First-principles data

compound  symmetry  functional  compression modulus [GPa]
CoPd5Ge3  P-62m  DFT-r2SCAN  162